First-principles data

According to BEEF-vdW on rev-vdW-DF2 geometries, an ordered monolayer of the amine C4H11N (R-NH2 → RNH2*, R = butyl) on bare Cu(100) (3.94 molecules per nm², 1 per cell) (remark: this kind of calculation missed its lab check; such changes were mostly too negative) has a work function shift relative to the uncoated surface of -2.35 eV.